amorphous Ga-Zn oxide (Ga:Zn = 1:2), Ga atom (neighbours O at 1.83, 1.83 and 1.84 Å; nearest metal Zn at 2.91 Å; 1.91 Å from the defect) at an O vacancy (charge +1; the missing O was bonded to 3 Ga and 1 Zn; nearest metals Ga at 1.7 Å, Ga at 1.9 Å, Ga at 2.3 Å, Zn at 2.4 Å and Ga at 3.1 Å)
functional: LAK on r²SCAN geometries
remark: a learned potential made the glass; this form is never the stable one in HSE06
l = 0 component of the spin population in the atom's PAW augmentation sphere: 0.021 electrons
p-orbital spin population in the atom's PAW sphere: 0.050 electrons
d-projected spin population within the atomic PAW sphere: 0.014 electrons

amorphous InGaZnO4, In atom (neighbours O at 2.05, 2.12, 2.14, 2.28 and 2.36 Å; H at 1.99 Å; nearest metal Zn at 2.94 Å; 1.99 Å from the defect) at an O vacancy holding one H (charge 0; as H on metal; the missing O was bonded to 3 In and 1 Zn; nearest metals Zn at 1.8 Å, In at 2.2 Å, In at 2.4 Å, In at 2.4 Å and Ga at 3.7 Å)
functional: HSE06 on r²SCAN geometries
remark: a learned potential made the glass; it may ionize in a larger cell; this form is never the stable one in HSE06
l = 0 component of the spin population in the atom's PAW augmentation sphere: 0.021 electrons
p-orbital spin population in the atom's PAW sphere: 0.018 electrons
d-projected spin population within the atomic PAW sphere: 0.005 electrons

amorphous In-Ga-Zn oxide (In:Ga:Zn = 1:1:2), Zn atom (neighbours O at 1.95, 1.98, 2.04 and 2.10 Å; nearest metal Zn at 2.85 Å; 3.1 Å from the defect) at an O vacancy with one H 4.7 Å away (charge 0; as H on metal; the missing O was bonded to 1 In and 2 Zn; the metals nearest to the vacant site are In at 1.6 Å, Zn at 2.2 Å, Zn at 2.4 Å, Zn at 3.1 Å and Ga at 3.4 Å)
functional: LAK on r²SCAN geometries
remark: a learned potential made the glass; it may ionize in a larger cell; this form is never the stable one in HSE06
l = 0 component of the spin population in the atom's PAW augmentation sphere: 0.001 electrons
p-orbital spin population in the atom's PAW sphere: 0.000 electrons
d-projected spin population within the atomic PAW sphere: 0.000 electrons

amorphous Ga-Zn oxide (Ga:Zn = 1:1), Zn atom (neighbours O at 1.92, 1.98, 2.05 and 2.17 Å; nearest metal Ga at 2.82 Å; 2.34 Å from the defect) at an O vacancy with one H 2.5 Å away (charge 0; as H on metal; the missing O was bonded to 1 Ga and 2 Zn; the metals nearest to the vacant site are Ga at 1.6 Å, Zn at 1.7 Å, Zn at 2.3 Å, Ga at 3.2 Å and Ga at 3.4 Å)
functional: r²SCAN
remark: a learned potential made the glass; this form is never the stable one in HSE06
l = 0 component of the spin population in the atom's PAW augmentation sphere: -0.001 electrons
p-orbital spin population in the atom's PAW sphere: 0.000 electrons
d-projected spin population within the atomic PAW sphere: 0.004 electrons

a-In–Ga–Zn–O with cation ratio In:Ga:Zn = 5:1:6, Zn atom (neighbours O at 1.93, 1.96, 2.02 and 2.07 Å; nearest metal In at 2.86 Å; 4.72 Å from the defect) at an O vacancy with one H 2.4 Å away (charge 0; as H on metal; the missing O was bonded to 2 In and 2 Zn; the metals nearest to the vacant site are In at 1.8 Å, In at 2.0 Å, In at 2.5 Å, Zn at 2.5 Å and Zn at 2.8 Å)
functional: LAK on r²SCAN geometries
remark: a learned potential made the glass; it may ionize in a larger cell; this form is never the stable one in HSE06
l = 0 component of the spin population in the atom's PAW augmentation sphere: 0.003 electrons
p-orbital spin population in the atom's PAW sphere: 0.002 electrons
d-projected spin population within the atomic PAW sphere: 0.002 electrons

a-In–Ga–Zn–O with cation ratio In:Ga:Zn = 1:3:2, Zn atom (neighbours O at 1.88, 1.92 and 1.93 Å; nearest metal Zn at 2.80 Å; 2.32 Å from the defect) at an O vacancy with one H 4.2 Å away (charge 0; as H on metal; the missing O was bonded to 2 In and 1 Ga; the metals nearest to the vacant site are Ga at 1.9 Å, Zn at 1.9 Å, Zn at 2.3 Å, In at 3.1 Å and Ga at 3.8 Å)
functional: LAK on r²SCAN geometries
remark: a learned potential made the glass; this form is never the stable one in HSE06
l = 0 component of the spin population in the atom's PAW augmentation sphere: 0.002 electrons
p-orbital spin population in the atom's PAW sphere: 0.007 electrons
d-projected spin population within the atomic PAW sphere: 0.008 electrons

a-In–Ga–Zn–O with cation ratio In:Ga:Zn = 3:1:1, In atom (neighbours O at 2.08, 2.13, 2.13, 2.14 and 2.26 Å; nearest metal Zn at 3.15 Å; 5.05 Å from the defect) at an O vacancy holding one H (charge 0; as H on metal; the missing O was bonded to 2 In and 1 Zn; nearest metals In at 1.9 Å, Zn at 2.0 Å, In at 2.5 Å, Ga at 3.3 Å and In at 3.5 Å)
functional: HSE06 on r²SCAN geometries
remark: a learned potential made the glass; it may ionize in a larger cell; this form is never the stable one in HSE06
l = 0 component of the spin population in the atom's PAW augmentation sphere: 0.003 electrons
p-orbital spin population in the atom's PAW sphere: 0.001 electrons
d-projected spin population within the atomic PAW sphere: 0.000 electrons

amorphous In-Ga-Zn oxide (In:Ga:Zn = 2:3:1), O atom (neighbours Ga at 1.85 Å (which has 4 O), Ga at 1.85 Å (5 O), In at 2.12 Å (3 O); 4.66 Å from the defect) at an O vacancy holding one H (charge 0; as H on metal; the missing O was bonded to 1 In and 2 Ga; nearest metals Ga at 1.8 Å, Ga at 2.0 Å, In at 2.5 Å, In at 2.6 Å and Ga at 3.5 Å)
functional: r²SCAN
remark: a learned potential made the glass; it may ionize in a larger cell; this form is never the stable one in HSE06
l = 0 component of the spin population in the atom's PAW augmentation sphere: 0.009 electrons
p-orbital spin population in the atom's PAW sphere: 0.038 electrons

a-In–Ga–Zn–O with cation ratio In:Ga:Zn = 1:3:6, H atom (neighbours Ga at 1.59 Å (which has 3 O), Zn at 1.72 Å (4 O); nearest O at 2.29 and 2.48 Å) at an O vacancy with one H 4.0 Å away (charge 0; as H on metal; the missing O was bonded to 1 Ga and 3 Zn; the metals nearest to the vacant site are Zn at 1.6 Å, Zn at 1.7 Å, Zn at 1.8 Å, Zn at 3.5 Å and Zn at 3.5 Å)
functional: LAK on r²SCAN geometries
remark: a learned potential made the glass; this form is never the stable one in HSE06
l = 0 component of the spin population in the atom's PAW augmentation sphere: 0.004 electrons

amorphous indium-gallium oxide (3:1 In:Ga), In atom (neighbours O at 2.06, 2.09, 2.18, 2.24 and 2.28 Å; nearest metal Ga at 3.03 Å; 2.2 Å from the defect) at an O vacancy with one H 3.9 Å away (charge 0; as H on metal; the missing O was bonded to 1 In and 2 Ga; the metals nearest to the vacant site are Ga at 1.4 Å, In at 2.2 Å, In at 2.5 Å, In at 2.6 Å and In at 3.6 Å)
functional: HSE06 on r²SCAN geometries
remark: a learned potential made the glass; this form is never the stable one in HSE06
l = 0 component of the spin population in the atom's PAW augmentation sphere: 0.017 electrons
p-orbital spin population in the atom's PAW sphere: 0.019 electrons
d-projected spin population within the atomic PAW sphere: 0.008 electrons

amorphous gallium-zinc oxide (5:1 Ga:Zn), O atom (neighbours Ga at 1.84 Å (which has 4 O), Zn at 1.87 Å (4 O), Ga at 1.91 Å (3 O); 2.93 Å from the defect) at an O vacancy holding one H (charge 0; as H on metal; the missing O was bonded to 3 Ga; nearest metals Ga at 2.0 Å, Ga at 2.0 Å, Ga at 2.1 Å, Ga at 3.2 Å and Ga at 3.4 Å)
functional: r²SCAN
remark: a learned potential made the glass; it may ionize in a larger cell; this form is never the stable one in HSE06
l = 0 component of the spin population in the atom's PAW augmentation sphere: 0.016 electrons
p-orbital spin population in the atom's PAW sphere: 0.035 electrons

amorphous In-Ga-Zn oxide (In:Ga:Zn = 4:2:3), Zn atom (neighbours O at 1.88, 1.90, 2.14 and 2.16 Å; nearest metal Ga at 2.85 Å; 5.14 Å from the defect) at an O vacancy holding one H (charge 0; as H on metal; the missing O was bonded to 3 In; nearest metals In at 2.1 Å, In at 2.2 Å, In at 2.3 Å, Ga at 3.0 Å and Zn at 3.4 Å)
functional: HSE06 on r²SCAN geometries
remark: a learned potential made the glass; it may ionize in a larger cell; this form is never the stable one in HSE06
l = 0 component of the spin population in the atom's PAW augmentation sphere: 0.003 electrons
p-orbital spin population in the atom's PAW sphere: 0.003 electrons
d-projected spin population within the atomic PAW sphere: 0.003 electrons

amorphous gallium-zinc oxide (2:1 Ga:Zn), Ga atom (neighbours O at 1.86, 1.94, 1.98 and 2.03 Å; H at 1.86 Å; nearest metal Zn at 2.88 Å; 1.86 Å from the defect) with the most spin in its sphere at an O vacancy holding two H (charge +1; as H2; the missing O was bonded to 2 Ga and 2 Zn; nearest metals Ga at 2.2 Å, Ga at 2.3 Å, Zn at 2.3 Å, Zn at 2.4 Å and Zn at 3.4 Å)
functional: r²SCAN
remark: a learned potential made the glass; this form is never the stable one in HSE06
l = 0 component of the spin population in the atom's PAW augmentation sphere: 0.065 electrons
p-orbital spin population in the atom's PAW sphere: 0.056 electrons
d-projected spin population within the atomic PAW sphere: 0.018 electrons

Ga₂O₃ (amorphous), H atom (neighbours Ga at 1.63 Å (which has 5 O), Ga at 1.65 Å (4 O); nearest O at 2.40 and 2.43 Å) at an O vacancy holding one H (charge 0; as H on metal; the missing O was bonded to 3 Ga; nearest metals Ga at 1.5 Å, Ga at 2.0 Å, Ga at 3.0 Å, Ga at 3.2 Å and Ga at 3.3 Å)
functional: HSE06 on r²SCAN geometries
remark: a learned potential made the glass; this form is never the stable one in HSE06
l = 0 component of the spin population in the atom's PAW augmentation sphere: 0.000 electrons

a-In–Ga–Zn–O with cation ratio In:Ga:Zn = 3:1:2, In atom (neighbours O at 2.16, 2.18, 2.20, 2.20, 2.22 and 2.30 Å; nearest metal In at 3.18 Å; 5.02 Å from the defect) at an O vacancy with one H 3.6 Å away (charge 0; as H on metal; the missing O was bonded to 3 In and 1 Ga; the metals nearest to the vacant site are Zn at 1.7 Å, Ga at 1.8 Å, In at 2.5 Å, Zn at 2.9 Å and Zn at 3.5 Å)
functional: HSE06 on r²SCAN geometries
remark: a learned potential made the glass; this form is never the stable one in HSE06
l = 0 component of the spin population in the atom's PAW augmentation sphere: 0.006 electrons
p-orbital spin population in the atom's PAW sphere: 0.004 electrons
d-projected spin population within the atomic PAW sphere: 0.001 electrons

amorphous indium-zinc oxide (5:1 In:Zn), O atom (neighbours In at 2.10 Å (which has 5 O), In at 2.13 Å (6 O), In at 2.25 Å (6 O), In at 2.42 Å (5 O); 3.06 Å from the defect) at an O vacancy with one H 3.6 Å away (charge 0; as H on metal; the missing O was bonded to 4 In; the metals nearest to the vacant site are In at 2.0 Å, In at 2.2 Å, In at 2.4 Å, In at 2.5 Å and In at 3.5 Å)
functional: r²SCAN
remark: a learned potential made the glass; it may ionize in a larger cell; this form is never the stable one in HSE06
l = 0 component of the spin population in the atom's PAW augmentation sphere: 0.005 electrons
p-orbital spin population in the atom's PAW sphere: 0.034 electrons